Simulation summary

| compound | system | method | remark | Be 1s binding energy shift with respect to the pristine bulk [eV] |
|---|---|---|---|---|
| α-beryllium monoxide | defect pair of a substitutional Li impurity at the Be site and an O vacancy, charge +1, atom: Be with 3 O at 1.54 to 1.55 Å, 2.1 Å from the defect | r2SCAN ΔSCF | such values missed their lab check, which had only other elements | 1.35 |